formula & symmetry & system & functional & remark & result \\
\hline
Hf$_3$Mn$_2$Ir & P4/mmm & - & r2SCAN & - & magnetization 0.078 T; spin polarization P at the Fermi energy -68 % \\
VRh$_6$Pt & P4/mmm & - & r2SCAN & - & density of states at the Fermi level with spin-orbit coupling 1.03 per eV per atom; E$_{coh}$ (SOC) 5.38 eV atom⁻¹ \\
Ba$_2$RhCu & Amm2 & - & r2SCAN & - & NN Rh–Cu separation 2.49 Å; NN Ba–Rh separation 3.04 Å; NN Ba–Cu separation 3.14 Å \\
Cs4Dy3HoSe8 & R-3m & - & r2SCAN+rVV10 & - & m$_e$* in the ab plane 0.42 m_e; electron mass parallel to the c-axis 0.56 m_e \\
ScRh$_3$In$_2$ & P-3m1 & - & r2SCAN & - & B$_0$ 167 GPa \\
Sc$_4$AgAu$_3$ & R-3m & - & r2SCAN & - & reflectivity (450 nm) 31 %; reflectivity (550 nm) 30 %; reflectivity (633 nm) 48 %; reflectivity (650 nm) 50 % \\
PtAu3Zn8 & Fmmm & - & r2SCAN & - & hyperbolic bandwidth 0.00 eV; mean imaginary dielectric constant ε₂ due to interband transitions at wavelengths of 800 to 2500 nm 27 \\
Hf$_2$CoRhAs$_2$ & Pm & - & r2SCAN & - & Hf 5d orbital occupancy per atom 3.0; normalized first moment of the occupied Hf 5d projected density of states about the VBM -2.65 eV; Co 3d orbital occupancy per atom 8.0; normalized first moment of the occupied Co 3d projected density of states about the VBM -1.59 eV; Rh 4d orbital occupancy per atom 8.3; normalized first moment of the occupied Rh 4d projected density of states about the VBM -3.03 eV \\
AgMg$_2$NpO$_6$ & R3 & Np-237 Moessbauer spectrometry & r2SCAN & - & Np isomer shift relative to NpAl$_2$ -78 mm/s \\
Ca$_2$MgNpN$_4$ & I4/mmm & - & r2SCAN & - & absolute local spin moment on Np including SOC 0.98 Bohr magnetons \\
Y$_2$MgSb$_4$ & P-4m2 & - & r2SCAN+rVV10 & metallic, and in good metals electrons carry most of the heat & bulk/shear modulus ratio 1.85; longitudinal wave velocity 4.21 km/s; transverse elastic wave velocity v$_t$ 2.36 km/s; average sound velocity 2.63 km/s; characteristic Debye temperature Θ 258 K; minimum lattice thermal conductivity κ$_{min}$ 0.54 W/(m·K) \\
NaGa2PaCl8 & P2/m & - & r2SCAN+rVV10 & - & enthalpy of formation -1.67 eV atom⁻¹ \\